Calculated properties

calcium pyrovanadate (space group P4$_1$2$_1$2, No. 92) by derived from HSE06, and from the study of self-trapping (r2SCAN, with the carrier's self-interaction removed), with any spin-orbit correction -> calculated band gap, with any spin-orbit shift, less the depth of the self-trapped electron's level 3.13 eV
Rb$_3$Bi$_2$(PO$_4$)$_3$ (space group Ia$\bar{3}$d, No. 230) by derived from HSE06, and from the study of self-trapping (r2SCAN, with the carrier's self-interaction removed), with any spin-orbit correction -> calculated band gap, with any spin-orbit shift, less the depth of the self-trapped electron's level 1.31 eV
SrZrGeO$_5$ (space group C2/c, No. 15) by derived from HSE06, and from the study of self-trapping (r2SCAN, with the carrier's self-interaction removed), with any spin-orbit correction -> calculated band gap, with any spin-orbit shift, less the depth of the self-trapped electron's level 3.48 eV
NaSrPaZrO$_6$ (space group R3, No. 146) by derived from HSE06, and from the study of self-trapping (r2SCAN, with the carrier's self-interaction removed), with any spin-orbit correction -> calculated band gap, with any spin-orbit shift, less the depth of the self-trapped electron's level 3.18 eV
Ca3TeO6 (space group R-3) by derived from HSE06, and from the study of self-trapping (r2SCAN, with the carrier's self-interaction removed), with any spin-orbit correction -> calculated band gap, with any spin-orbit shift, less the depth of the self-trapped electron's level 2.77 eV
BiSbClF$_7$ (space group P$\bar{1}$, No. 2) by derived from HSE06, and from the study of self-trapping (r2SCAN+rVV10, with the carrier's self-interaction removed), with any spin-orbit correction -> calculated band gap, with any spin-orbit shift, less the depth of the self-trapped electron's level 1.34 eV
BiSc$_3$(BO$_3$)$_4$ (space group C2/c, No. 15) by derived from HSE06, and from the study of self-trapping (r2SCAN, with the carrier's self-interaction removed), with any spin-orbit correction -> calculated band gap, with any spin-orbit shift, less the depth of the self-trapped electron's level 1.66 eV
RbBaCaTeO$_5$F (space group P4/nmm, No. 129) by derived from HSE06, and from the study of self-trapping (r2SCAN, with the carrier's self-interaction removed), with any spin-orbit correction -> calculated band gap, with any spin-orbit shift, less the depth of the self-trapped electron's level 1.47 eV